Q: What does DFT-r2SCAN give for Y7RuO12 (P-1) (far pair)?
A: The d_min(Ru–Ru) is 5.246 Å.

Task: estimate the DFT-r2SCAN result for Ru2Ta16C9 (C2/m) (closely spaced dopants).
Answer: d_min(Ru–Ru) 3.100 Å

Q: What does DFT-r2SCAN give for RuSc7N8 (Fmmm) (closely spaced dopants)?
A: The d_min(Ru–Ru) is 3.088 Å.